{"formula": "OH-terminated α-cristobalite SiO2(101) bearing 4.9 single Si–OH groups per square nanometer", "case": "Cl atom (in CH4Cl2HfN; bonded to Hf; one of 2 alike) of the adsorbed product of the step O-HfCl3* + MeNH2 → O-HfCl2(NHMe)* + HCl (earlier: HfCl4 binds at O-H and loses Cl as HCl), areal coverage of 0.61 per square nanometer", "xc": "PBEsol ΔSCF on r2SCAN+rVV10 geometries", "remark": "not checked against measurements; the product may have lower forms", "core-level Cl 2p3/2 binding-energy shift (relative to Cl bonded to Hf in gaseous HfCl4) [eV]": -1.39}